DFT results

1. TiNb5Al2C4 (P3m1): PET-OMAD-S (machine-learned potential) bulk modulus 174 GPa
2. TaZrS3Te (P3m1): HSE06+D3(BJ) bulk modulus 57 GPa
3. trigonal As1 Ga1 In1 N1 (P3m1): PET-OMat-S (machine-learned potential) bulk modulus 68 GPa
4. tetragonal Cu1 In3 N2 S2 (P-4m2): SevenNet-l3i5 (machine-learned potential) bulk modulus 94 GPa
5. MgSc2HfO6 (R-3): DFT-PBEsol bulk modulus 123 GPa
6. monoclinic Ge1 O8 Si1 Sn2 (C2/m): PET-OMAD-S (machine-learned potential) bulk modulus 220 GPa
7. tetragonal Au1 O1 (P4_2/mmc): DFT-PBEsol bulk modulus 148 GPa
8. rhombohedral Cd3 Hg1 S3 Se1 (R3m): Stillinger-Weber (force field) bulk modulus 60 GPa
9. trigonal Ga1 H1 K1 P1 (P3m1): DFT-PBEsol bulk modulus 39 GPa
10. trigonal C3 Mo2 Ti1 V3 (P3m1): MACE-MPA-0 (machine-learned potential) bulk modulus 249 GPa
11. wurtzite aluminum arsenide (P6_3mc): DFT-PBEsol bulk modulus 72 GPa; vs measured: AlAs (zincblende, F-43m): bulk modulus 77.9 GPa
12. cubic Au1 Li1 Te1 (F-43m): DFT (LDA) bulk modulus 68 GPa
13. orthorhombic Mg1 S1 Se2 Te1 Zn3 (Pmm2): PET-OMAD-S (machine-learned potential) bulk modulus 56 GPa
14. Cd4ZnS3Se2 (Imm2): PET-OMat-S+D3(BJ) (machine-learned potential) bulk modulus 57 GPa
15. orthorhombic C1 Ge3 Pb1 Si3 (Amm2): HISS bulk modulus 82 GPa
16. hexagonal Au1 C2 Sb1 Ti4 (P-6m2): PET-OMat-S (machine-learned potential) bulk modulus 140 GPa